Calculated properties

- SnRh2Y(100) surface (I4/mmm), 4.5 Å thick layer: DFT (LDA) calculated energy gap 0.0 eV
- LaZrTe3 (C2/m), (001) surface, 9.4 Å film: DFT-r2SCAN calculated energy gap 0.0 eV
- RuWTi2(110) surface (P4/mmm), 4.3 Å thick layer: DFT-HSE06 calculated energy gap 0.0 eV
- Ta2CN(110) surface (Cmc21), 4.1 Å thick layer: DFT-HSE06 calculated energy gap 0.0 eV
- BiAu3Na2RbSb (R3m): HSE12 calculated energy gap 0.8 eV
- BiNiO4(100) surface (I41md), 10.0 Å thick layer: DFT-HSE06 calculated energy gap 0.9 eV
- Zn2CuAg(100) surface (I-4m2), 3.7 Å thick layer: SCAN+rVV10 calculated energy gap 0.0 eV
- PdPt2Te6, (11-20)-cut slab, thickness ≈ 10 Å, indexed as {10-10} in the underlying hexagonal cell, S substituted for the outermost Te: DFT-HSE06 calculated energy gap 0.0 eV
- SnNiCoZr(110) surface (F-43m), 6.6 Å thick layer: DFT (LDA) calculated energy gap 0.0 eV
- PbCu4GeS4Se2 (Cm): TM calculated energy gap 0.0 eV
- TiSTe (P2/m): r2SCAN+D3(BJ) calculated energy gap 0.0 eV
- SnCu2S3(010) surface (Fdd2), 5.7 Å thick layer: HISS calculated energy gap 1.1 eV
- Zr2Ti2N3 (C2/m), (001) surface, 15.3 Å film: DFT-HSE06 calculated energy gap 0.0 eV
- AcHO2 (P21/m): TPSS calculated energy gap 3.5 eV
- AlGa3BAs5(100) surface (Imm2), 7.7 Å thick layer: sX-LDA calculated energy gap 0.8 eV
- GaCuZr (Pnma): GAM calculated energy gap 0.0 eV